Computed values

bare a-InGaZnO4, F atom (bonded to 2 Zn of the surface) of reacted ClF3 (split into ClF2 (on In and O) and F (on Zn)), coverage 0.86 per nm²; PBEsol ΔSCF on r²SCAN+rVV10 geometries (remark: not checked against measurements; one small patch, and a learned potential made the glass; other products may be lower); F 1s core-level shift vs. the mean of the 3 F atoms bonded to Cl in gas-phase ClF3: -3.40 eV
clean anatase TiO2(101), F atom (bonded to Cl) of intact adsorbed ClF3, coverage 0.86 per nm²; HSE06 ΔSCF on r²SCAN+rVV10 geometries (remark: not checked against measurements; at best metastable, as a reacted form is lower; less sure, as electrons probably drifted into a level that the hole pulls down); F 1s core-electron binding energy shift (ΔCEBE) from F attached to Cl by a bond of 1.61 Å in gaseous ClF3: -4.04 eV
hydroxylated m-HfO2(-111) slab with 2.3 singly coordinated and 2.3 bridge-bonded OH groups per nm² of surface, F atom (bonded to C) of intact adsorbed CF2, coverage 0.76 per nm²; PBEsol ΔSCF on r²SCAN+rVV10 geometries (remark: not checked against measurements; at best metastable, as a reacted form is lower; a bond of the surface opens); F 1s core-electron binding energy shift (ΔCEBE) relative to F bound to C in an isolated CF2 molecule: -4.23 eV
bare (11-20) face of 4H-SiC, F atom (bonded to Si of the surface) of reacted HF (split into F (on Si) and H (on C)), coverage 0.93 per nm²; PBEsol ΔSCF on r²SCAN+rVV10 geometries (remark: not checked against measurements; other products may be lower); F 1s core-electron binding energy shift (ΔCEBE) relative to F bound to H in an isolated HF molecule: -3.70 eV
pristine (001) facet of C54-type TiSi2, F atom (bonded to Si, and to Ti of the surface) of intact adsorbed SiF2, coverage 0.64 per nm²; RPBE ΔSCF on r²SCAN+rVV10 geometries (remark: not checked against measurements; the thin slab distorts; the surface is metastable, as it has a lower form; a bond of the surface opens); ΔBE(F 1s) vs. F bonded to Si in SiF2(g) (adsorbate-free surface work function Φ added): -3.51 eV
hydroxylated alpha-phase Al2O3 (0001) with 15.3 × 10¹⁴ bridging OH groups per cm², F atom (in F4W; bonded to W; one of 4 alike) of the adsorbed product of the step O-H* + O-WF5* → (O)2WF4* + HF (earlier: WF6 binds at O-H and loses F as HF), coverage 0.73 per nm²; r²SCAN ΔSCF on r²SCAN+rVV10 geometries (remark: not checked against measurements; the product may have lower forms); F 1s core-electron binding energy shift (ΔCEBE) relative to F bound to W in an isolated WF6 molecule: -4.55 eV; initial-state contribution to the fluorine 1s chemical shift from fluorine bonded to tungsten in WF6 vapour: -3.36 eV; electronic relaxation part of the fluorine 1s XPS shift, referenced to F attached to W in WF6 vapour: -1.19 eV
bare Al(111), F atom (bonded to C; F-C 1.34 Å; one of 2 alike) of intact adsorbed hexafluorobutadiene, coverage 0.91 per nm²; r²SCAN ΔSCF on r²SCAN+rVV10 geometries (remark: not checked against measurements; at best metastable, as a reacted form is lower); EB(F 1s) plus adsorbate-free surface work function, minus EB of F bonded to C in gaseous C4F6 (F–C 1.35 Å): -2.79 eV; initial-state part of the F 1s shift (relative to F bonded to C in gaseous C4F6, F-C 1.35 Å, after adding the adsorbate-free surface's work function): -0.67 eV; final-state (screening) part of the F 1s shift (relative to F bonded to C in gaseous C4F6, F-C 1.35 Å, after adding the adsorbate-free surface's work function): -2.12 eV
bare Ru(0001) surface, F atom (bonded to Ta; F-Ta 1.88 Å) of intact adsorbed TaF5, coverage 0.99 per nm²; RPBE ΔSCF on r²SCAN+rVV10 geometries (remark: not checked against measurements; a charge-transfer final state, so the main line may lie higher); ΔEB(F 1s) + Φ(adsorbate-free surface), relative to the average over 5 F bonded to Ta in gaseous TaF5: -3.97 eV
am-SiO2 with a surface concentration of 4.1 Si-CH3 moieties per nm², F atom (in a molecule with no bond to the surface; bonded to C; one of 6 alike) of intact adsorbed hexafluoroacetylacetone (enol), coverage 0.69 per nm²; PBEsol ΔSCF on r²SCAN+rVV10 geometries (remark: not checked against measurements; one small patch, and a learned potential made the glass; at best metastable, as a reacted form is lower); F 1s chemical shift relative to F bonded to C in gas-phase Hhfac, mean over 6 alike atoms: -1.18 eV
Si0.5Ge0.5(100), with OH on each dimer's Si and H on its Ge, on alternate sides of the row, F atom (bonded to Si of the surface; F-surface Si 1.63 Å) of reacted SF6 (split into F4S (with no bond to the surface) and 2 × F (on Si)), coverage 0.82 per nm²; PBEsol ΔSCF on r²SCAN+rVV10 geometries (remark: not checked against measurements; one random arrangement of the alloy; other products may be lower); F 1s core-electron binding energy shift (ΔCEBE) relative to F bound to S in an isolated SF6 molecule: -4.66 eV
clean (0001) surface of β-Si3N4, F atom (bonded to C, and to Si of the surface) of intact adsorbed CF4, coverage 0.67 per nm²; HSE06 ΔSCF on r²SCAN+rVV10 geometries (remark: not checked against measurements; the surface is metastable, as it has a lower form; at best metastable, as a reacted form is lower); F 1s core-electron binding energy shift (ΔCEBE) relative to F bound to C in an isolated CF4 molecule: -0.34 eV
wurtzite BeO (P6_3mc, no. 186), nearest-neighbor F_O–F_O pair, charge -2, atom: F with 2 Be at 1.52 to 1.68 Å, part of the defect; HSE06 ΔSCF on r²SCAN geometries (remark: such values missed their lab check, which had only other elements); ΔEB(F 1s) relative to F_O (q = +1): -4.51 eV
p(2×2) asymmetric-dimer reconstruction of clean Si(100), F atom (bonded to S; one of 4 alike) of intact adsorbed SF4, coverage 0.85 per nm²; PBEsol ΔSCF on r²SCAN+rVV10 geometries (remark: not checked against measurements; at best metastable, as a reacted form is lower); F 1s core-level shift vs. the mean of the 4 F atoms bonded to S in gas-phase SF4: -4.22 eV
hydroxylated h-La2O3(0001) with 10.0 OH nm⁻², F atom (bonded to Mo, and to La of the surface; accepting 2 H bonds from O) of intact adsorbed MoF6, coverage 0.83 per nm²; r²SCAN ΔSCF on r²SCAN+rVV10 geometries (remark: not checked against measurements; one of several forms of this termination; the surface is metastable, as it has a lower form; a bond of the surface opens; a little less sure, as it converged slowly); F 1s core-electron binding energy shift (ΔCEBE) relative to F bound to Mo in an isolated MoF6 molecule: -4.84 eV; electronic relaxation part of the fluorine 1s XPS shift, referenced to F attached to Mo in MoF6 vapour: -1.15 eV
AlN(10-10) with 1 ML of OH on Al and 1 ML of H on N (1 ML = one per top-layer atom of that element), F atom (in F6W; bonded to W, and to Al of the surface; one of 2 alike) of reacted WF6 (turned into F6OW (with O from the slab, on Al)), coverage 1.08 per nm²; HSE06 ΔSCF on r²SCAN+rVV10 geometries (remark: not checked against measurements; the surface is metastable, as it has a lower form; other products may be lower); F 1s core-electron binding energy shift (ΔCEBE) relative to F bound to W in an isolated WF6 molecule: -2.98 eV
bare GaAs(110), F atom (bonded to C; 3.6 Å above the adsorbate-free surface's top heavy atom; one of 3 alike) of intact adsorbed hexafluoroacetylacetone (enol), coverage 0.74 per nm²; r²SCAN ΔSCF on r²SCAN+rVV10 geometries (remark: not checked against measurements); core-level F 1s binding-energy shift (relative to F bonded to C in gaseous Hhfac, F-C 1.35 Å): -2.14 eV; initial-state part of the F 1s shift (relative to F bonded to C in gaseous Hhfac, F-C 1.35 Å): -1.03 eV; final-state (screening) part of the F 1s shift (relative to F bonded to C in gaseous Hhfac, F-C 1.35 Å): -1.11 eV